formula; symmetry; case; theory; remark; result
TiO2 in the α-PbO2 structure with 1 Ti replaced by C in a cell of 16 formula units; -; no external stress; r²SCAN+rVV10; "this method missed its lab check; these methods wrongly put other TiO2 phases below rutile; the α-PbO2-type cell's phonons weren't tested"; relative phase energy E − E(rutile) -9.1 meV per formula unit
baddeleyite-type hafnium(IV) oxide; -; pair made of the H interstitial and a Sn-for-Hf substitution, net magnetization 1 μB (q = -2), 0 μB (q = -3); DD-r²SCAN; "one charge is never the lowest (negative U); the pair isn't bound at some charges; such values missed their lab check"; "vertical PL energy, conduction band electron captured by the defect at q = -2 0.43 eV; vertical optical transition energy for electron ionization at q = -3 2.97 eV"
O vacancy plus F close to the interface between orthorhombic-phase Hf0.5Zr0.5O2(100) and amorphous SiO2; -; at a depth of 1.8 Å in orthorhombic Hf0.5Zr0.5O2, measured from interface 1; r²SCAN; "one site in one model; the defect moves or rebonds away from this site; not checked against measurements"; "energy of the passivation reaction with F2 molecules (negative if exothermic), Fermi energy at mid-gap of o-phase Hf0.5Zr0.5O2 -3.44 eV; passivation reaction energy (negative if exothermic) from HF, releasing 1/2 H2 (Fermi level at mid-gap of orthorhombic Hf0.5Zr0.5O2) -0.62 eV"
hydroxylated α-Al2O3(0001) slab carrying 15.3 bridging OH groups per square nanometer of surface; -; "N atom (in C4H13AlN; bonded to 3 C and Al) of the adsorbed product of the step O-H* + AlH3(NEtMe2) → O-AlH2(NEtMe2)* + H2, adsorbed at an areal density of 0.73/nm²"; PBEsol ΔSCF on r²SCAN+rVV10 geometries; "not checked against measurements; the product may have lower forms"; core-level N 1s binding-energy shift (relative to N bonded to 3 C and Al in gaseous AlH3(NEtMe2)) -1.90 eV
polar orthorhombic (Pca21) Hf0.5Zr0.5O2 with Y on 6.25% of the cation sites and Ta on 6.25% of the cation sites; -; (001) film at -2% biaxial strain, one quasi-random Hf14Zr14Y2Ta2O64 cell, lowest unconstrained path found for polarization reversal in 32 formula units; r²SCAN+rVV10; -; "average volume per cation in the transition-state structure 32.88 Å3; calculated VBM–CBM gap (at the transition state) 4.26 eV"
a single Au adatom on Al(111) under 1.5% of biaxial compression; -; -; r²SCAN+rVV10; -; "adatom–Al bond length (shortest) at the lowest-barrier diffusion transition state 2.44 angstrom; height above the topmost atom of the clean surface at the saddle point of the lowest-barrier hop 1.76 angstrom; magnitude of the adatom's Hirshfeld magnetic moment (spin only) at the easiest hop's transition state 0.00 μ_B"
the gas-phase ligand exchange Sc(Me-amd)Cp2 + BH3 → ScHCp2 + BH2N(C(CH3)(NCH3))(CH3); -; Me-amd: N,N'-dimethylacetamidinate; ωB97X-D3(BJ); -; "length of the reacting Sc–N bond in the first reactant 2.18 angstrom; Mayer bond order in reactant 1 of the Sc–N bond involved in the reaction 1.16; net charge on the Sc atom in reactant 1 by Hirshfeld partitioning 0.42 e; bond distance d(B–H) (reactant 2, reacting bond) 1.20 angstrom; B-H Mayer BO (reacting bond, reactant 2) 0.98; Hirshfeld partial charge on the B atom of the second reactant 0.18 e"
Nb2O5 (amorphous); -; reaction Nb-O + NH3 → Nb-NH2 + H-O of one molecule with one Nb-O bond, TS for attack on Nb with 5 O ligands, at one bond of length 1.84 Å selected for a low transition state, leaving O attached to 2 Nb at 132° relative to the bond; r²SCAN+rVV10; "a learned potential made the glass; other bonds change too"; "Bader effective charge of the Nb being attacked 2.81 e; Bader charge of the leaving oxygen -1.19 e; q_Bader(N of the molecule) -1.37 e; transferred-H Bader charge 0.61 e"
O vacancy with added H near the Si4O5N2/Si(001) interface; -; 1.5 Å from interface 1 on the amorphous Si4O5N2 side; HSE06; "one site in one model; a metastable level; the passivant doesn't stay bonded at the defect; its rebonding leaves an atom further out short of a bond; this method missed its lab check"; (0/-1) charge transition level above the Si VBM 0.03 eV
OH-terminated α-cristobalite SiO2(101), 4.9 single SiOH/nm²; -; "reaction O-SiH2(NEt2)* + O3 → O-SiH(NEt2)(OOOH)* (oxidant's insertion; following O-H* + SiH2(NEt2)2 → O-SiH2(NEt2)* + HNEt2; the grafted Si is bonded to one O of the surface), 1.63 nm² surface cell"; r²SCAN+rVV10; "not checked against measurements; a lower path may exist; one determinant describes ozone poorly"; "transition-state energy relative to the adsorbed state 0.43 eV; E_TS relative to separated reactants -0.11 eV; barrier for the reverse reaction 3.56 eV"
β-Si3N4(0001) with 6.0 NH2/nm² and 6.0 NH/nm²; -; "band of the Si-N stretch of NH2 bonded to Si (mixed with the motion of the slab's own bonds; rock of NH2 bonded to Si; 8 modes per cell) at the reacting site after the step N-H* + MoCl5 → N-MoCl4* + HCl, cell area 1.5 nm²"; r²SCAN+rVV10; "other bonds also changed, which the equation doesn't show; the product may have lower forms"; "average length of the stretching bonds 1.709 angstrom; Cartesian spring constant between the bonded atoms along the internuclear axis 22.3 eV/Å²; participation of the named motion in the band 63 %"
amorphous indium gallium zinc oxide with an atomic ratio of In:Ga:Zn = 3:1:1; -; "In atom (bonded to 6 O; 3.67 Å from the defect) (the lower in coupling of 2 such) at an O vacancy with one H 2.7 Å away (charge -1; as H on metal; the missing O was bonded to 2 In and 1 Ga; the metals nearest to the vacant site are In at 1.5 Å, Ga at 1.7 Å, In at 2.9 Å, Zn at 3.2 Å and In at 3.3 Å)"; r²SCAN; "such values missed their lab check, which had only other elements; a learned potential made the glass; metals trap two of the electrons, and in HSE06 such forms are almost never as stable as charge +1; includes a lasting rearrangement of the glass"; "C_Q (e²qQ/h) of ¹¹⁵In 156 MHz; EFG asymmetry parameter η 0.43"
amorphous indium gallium zinc oxide with an atomic ratio of In:Ga:Zn = 1:4:1; -; O atom (bonded to 1 Ga and 2 Zn at 1.90 to 1.98 Å), melt-quench model no. 3, without defects; r²SCAN with semicore states; "such values missed their lab check; a learned potential made the glass"; ¹⁷O quadrupole coupling constant (C_Q) 3.68 MHz
gaseous GeMe3(SiH3); -; name: trimethyl(silyl)germane; binary-encounter-Bethe (BEB) theory on G0W0 levels//ωB97X-D3(BJ); not checked against measurements; "electron-impact ionisation rate coefficient for Maxwellian electrons at kT = 2 eV 4.8e-16 m³/s; electron-impact ionisation rate coefficient for Maxwellian electrons at kT = 3 eV 4.1e-15 m³/s; electron-impact ionisation rate coefficient for Maxwellian electrons at kT = 5 eV 2.7e-14 m³/s; electron-impact ionisation rate coefficient for Maxwellian electrons at kT = 10 eV 1.4e-13 m³/s"
CH3C(CH2)CH2(ads) on NiAl(100) with Al termination; -; -; rev-vdW-DF2; -; "Bader net charge Q_ads -1.97 e; ΔΦ_ads at an area of 1.0 nm² per adsorbate 0.13 eV; ω_max of the adsorbate (harmonic) 2963 cm^-1"
amorphous indium gallium zinc oxide with an atomic ratio of In:Ga:Zn = 2:1:2; -; "O atom (bonded to 1 Ga and 3 Zn; 2.74 Å from the defect) at an O vacancy (charge 0; the missing O was bonded to 1 In, 1 Ga and 1 Zn; nearest metals Ga at 1.7 Å, Zn at 1.8 Å, Zn at 2.6 Å, In at 2.9 Å and Ga at 3.7 Å)"; r²SCAN; "such values missed their lab check; a learned potential made the glass"; "¹⁷O quadrupole coupling constant (C_Q) -3.93 MHz; EFG asymmetry parameter η 0.87"
clean hexagonal La2O3(0001) slab; -; ordered monolayer of the thiol C12H26S (R-SH → RS* + H*, R = dodecyl, H* on a surface anion), surface density 3.74 molecules per nm², 2 in each cell; BEEF-vdW on rev-vdW-DF2 geometries; "this kind of calculation missed its lab check; such changes were mostly too negative; includes a rearrangement of the surface"; change in work function after coating, taken as the vacuum-level step with band bending neglected -0.35 eV
WC; P-6m2; Fe migration by the vacancy mechanism, on C's site, paired with a vacancy of C; optB86b-vdW on r²SCAN geometries; "not checked against measurements; an upper bound; a lower path may be missing; activation energies built on it missed their lab check"; "in-plane migration barrier, (001) plane 3.29 eV; E_saddle,max (solute hops) − E_min (solute–vacancy pair) 1.45 eV"
clean Ru(0001); -; "C atom (bonded to O and 2 C, and to Ru of the surface; C-O 1.30 Å, C-C 1.46 to 1.49 Å, C-surface Ru 2.48 Å) of intact adsorbed Ru(acac)3, adsorbed at an areal density of 0.63/nm²"; r²SCAN+rVV10; partly dissociated, with a bond stretched by over 18%; vertical distance above the highest heavy atom of the adsorbate-free surface 2.1 angstrom
the product complex of the gas-phase protolysis NiCl2 + HI → NiClI + HCl; -; triplet; ωB97X-D3(BJ); -; "hydrogen–chlorine distance for the bond that the reaction forms 1.29 angstrom; Mayer bond index of the H-Cl bond that the reaction creates 0.93"
4H-carborundum; -; pair made of a native C interstitial and a vanadium-for-Si substitution, 4H polytype, charge +2, spin 1/2, on the quasi-cubic site of Si, about Cs symmetry, nucleus: C with 1 C at 1.44 Å and 3 Si at 1.90 to 1.99 Å, 2.92 Å from the atom with the most spin; r²SCAN on HSE06 geometries; in a test radical the isotropic part was over 25% off the all-electron value; "carbon-13 contact hyperfine coupling -2.08 MHz; anisotropic ¹³C HFC A_aniso (A∥ = A_iso + 2A_aniso) 4.12 MHz"
the transition state of the gas-phase insertion SiHCl3 + GeH2 → GeH3SiCl3; -; singlet path; ωB97X-D3(BJ); -; "magnitude of the imaginary vibrational frequency 116 cm^-1; Hirshfeld charge of the first reactant fragment -0.01 e"
additional titanium atom in the amorphous Ru50Ti50 matrix; -; largest interstitial voids as initial sites, relaxed, arithmetic mean over sites; r²SCAN; a learned potential made the glass; "Bader charge of Ti at its equilibrium site 1.20 e; Bader volume of Ti at rest 10.5 Å3; Ti magmom, relaxed site 0 μ_B; separation of the titanium atom from its closest neighbor in the relaxed state 2.44 angstrom"
Si (elemental silicon); -; pair made of the F interstitial and substitutional Te, charge 0, spin 1/2, about C3v symmetry, nucleus: Si with 4 Si at 2.36 Å, 4.49 Å from the atom with the most spin, mean of 3 alike; DD-PBE0 on HSE06 geometries; "the cell is far too small for this state; sensitive to the k-mesh"; ∫(ρ↑ − ρ↓) dV over the atom's Voronoi cell 0.004 electrons